Calculated properties

Calculations on Sc₂TiN₃ [P3̄m1, no. 164] with r2SCAN yield an atomic volume of 10.7 Å³ per atom.

Calculations on Ba₄PbO₅ [I4/m, no. 87] with MACE-MPA-0 (machine-learned potential) yield an atomic volume of 21.2 Å³ per atom.

With r2SCAN, we obtain for double perovskite Ca₂LaNbO₆ (uniaxial strain ε = -1% along [001]) an atomic volume of 13.9 Å³ per atom.

Calculations on In₃GaAs₂Sb₂ [Pmm2, no. 25] ((001) in-plane biaxial strain of +3%) with PET-OMat-S (machine-learned potential) yield an atomic volume of 32.2 Å³ per atom.